First-principles data

Calculations on ScBiO<sub>2</sub>Se in I4mm with r²SCAN yield a computed band gap of 1.7 eV.